CuGaZr (space group Imm2); DFT (r2SCAN); reflectance (λ = 450 nm) 41 %; reflectance (λ = 550 nm) 45 %; reflectance (λ = 633 nm) 49 %; reflectance (λ = 650 nm) 49 %
Ag2P2O7 (space group C2/m); r2SCAN shifted to the HSE06 gap; computed blueshift of the absorption onset from the bandgap 0.07 eV; threshold energy for direct absorption of 10 per micrometer 2.21 eV; α_direct at λ = 589 nm 0.00 per μm; ideal solar conversion efficiency of a 0.5 micron thick PV cell without phonon-assisted absorption 19.0 %
Au2KNa3P2 (space group Pm); r2SCAN + SOC; spin-orbit-induced spin splitting in the valence band 0.00 meV; spin-splitting energy ΔE (CB) 17 meV; conduction-band spin-splitting constant α 0.77 eV Å
CeGe2Ir2 (space group P4/nmm); DFT (r2SCAN); Ce atomic magnetic moment μ(Ce) 0.80 Bohr magnetons
lautite (AsCuS); hybrid DFT (HSE06); computed minimum direct band gap 0.95 eV; computed band gap in the presence of spin-orbit coupling 0.57 eV; computed minimum vertical band gap in the presence of SOC 0.93 eV
AgGa2Sc2 (space group C2/m); DFT (r2SCAN); enthalpy of formation -0.53 eV atom⁻¹
C14H9Cl2N3O3S (space group P-1); r2SCAN+rVV10; energy above hull (E_hull) 369 meV per atom; cohesive energy per atom 5.04 eV atom⁻¹; calculated density 1.72 g/cm³
Y6Pd2Ag (space group Immm); DFT (r2SCAN); unscreened free-electron (Drude) plasma energy 1.38 eV; minimum unscreened ħω_p over polarizations 1.13 eV; lowest-energy plasmon 11.26 eV; plasmonic figure of merit −ε′/ε″ at 633 nm 0.21; total solar absorptance of an opaque surface 42 %; daylight transmittance of a 10 nm film 28 %
HfN4Sr4 (space group P-1); DFT (r2SCAN); density of states effective mass for electrons 0.39 mₑ; effective conduction band density of states (300 K) 6e+18 cm^-3; energy distance from the lowest conduction band to the next 0.78 eV; effective mass of a hole (m*h) 2.0 mₑ; effective hole mass for density of states calculations 2.8 mₑ; effective DOS Nv (T = 300 K) 1.2e+20 cm^-3
F12Ga3K2Na (space group R-3m); DFT (r2SCAN); electron effective mass m* 0.57 mₑ
CdCoDy4 (space group F-43m); DFT (r2SCAN) (remark: metallic, and in good metals electrons carry most of the heat); bulk/shear modulus ratio 2.27; longitudinal sound velocity 3.25 km/s; vt 1.71 km/s; average sound velocity 1.91 km/s; ΘD 195 K; theoretical minimum κL 0.44 W/(m K)
Ba2SiTe5 (space group Cm); r2SCAN+rVV10; centroid of the occupied Te 5p PDOS (E_VBM = 0) -2.11 eV
ZrW2O8 (space group Pmn21); DFT (r2SCAN); c-axis hole effective mass 2.1 mₑ; hole effective mass along [100] 7.1 mₑ; mh* (∥ b) 9.1 mₑ
N12P6SeZn4 (space group I-43m); DFT (r2SCAN); enthalpy of formation -0.68 eV atom⁻¹
Ir2P (space group Fm-3m); DFT (r2SCAN); imaginary part of the interband dielectric function at 0.5 eV 29; imaginary part of the interband dielectric function at 0.75 eV 15; imaginary part of the interband dielectric function at 1 eV 8.9; imaginary part of the interband dielectric function at 1.25 eV 4.7; imaginary part of the interband dielectric function at 1.5 eV 3.3; imaginary part of the interband dielectric function at 2 eV 4.8
SbTe4Ti (space group C2/m); r2SCAN+rVV10; resistivity–mean free path product along the worst axis 38.7 ×10⁻¹⁶ Ω m²
Ag3Cl3F2 (space group Cm); DFT (r2SCAN); ⟨V_Bader⟩(Ag) 18.1 Å3; ⟨V_Bader⟩(Cl) 26.6 Å3; ⟨V_Bader⟩(F) 15.5 Å3
C15H17AgN2O2S (space group P-1); r2SCAN+rVV10; N 2p PDOS per atom integrated over occupied states 3.8; centroid of the occupied N 2p PDOS (E_VBM = 0) -4.38 eV; H 1s PDOS per atom integrated over occupied states 0.7; centroid of the occupied H 1s PDOS (E_VBM = 0) -5.16 eV; S 3p PDOS per atom integrated over occupied states 1.5; centroid of the occupied S 3p PDOS (E_VBM = 0) -7.29 eV
AgAlAuPd (space group P4mm); DFT (r2SCAN); mean atoms-in-molecules (AIM) charge on Pd -1.15 e; mean atoms-in-molecules (AIM) charge on Ag 0.11 e; mean atoms-in-molecules (AIM) charge on Au -0.98 e; mean atoms-in-molecules (AIM) charge on Al 2.01 e
F9O3V4 (space group P1); r2SCAN+U; V 3d PDOS per atom integrated over occupied states 2.9; centroid of the occupied V 3d PDOS (E_VBM = 0) -3.52 eV; O 2p PDOS per atom integrated over occupied states 4.6; centroid of the occupied O 2p PDOS (E_VBM = 0) -3.96 eV; F 2p PDOS per atom integrated over occupied states 5.6; centroid of the occupied F 2p PDOS (E_VBM = 0) -4.93 eV
IrY2Zn (space group Fm-3m); DFT (r2SCAN) (remark: metallic, and in good metals electrons carry most of the heat); bulk/shear modulus ratio 2.54; longitudinal sound velocity 4.23 km/s; vt 2.15 km/s; average sound velocity 2.41 km/s; ΘD 261 K; theoretical minimum κL 0.63 W/(m K)
AsAu2Sb (space group R-3m), 121Sb Mössbauer parameters; DFT (r2SCAN); Sb isomer shift δ (vs. InSb) -2.45 mm/s; quadrupole coupling eQV_zz at the Sb site -0.08 mm/s; zz component of the Sb electric-field-gradient tensor in its principal axis system 0.182 ×10²¹ V/m²; asymmetry parameter of the electric field gradient at Sb 0.34
MgS8Sc6 (space group Fm-3m); DFT (r2SCAN); Sc 3d PDOS per atom integrated over occupied states 1.9; S 3p PDOS per atom integrated over occupied states 4.9; S 3p-band center vs. EF (occupied states) -4.95 eV
GaGeHf (space group Cmcm); DFT (r2SCAN); reflectance (λ = 450 nm) 56 %; reflectance (λ = 550 nm) 51 %; reflectance (λ = 633 nm) 49 %; reflectance (λ = 650 nm) 48 %